Formula; System; Method; Remark; Work function of the uncoated surface [eV]
(111) face of bare copper; ordered monolayer of the thiol C12H10S (R-SH → RS* + ½ H2, R = biphenyl-4-yl), grafting density 3.64 molecules/nm², 1 per simulation cell; BEEF-vdW on rev-vdW-DF2 geometries; not checked against measurements; 4.99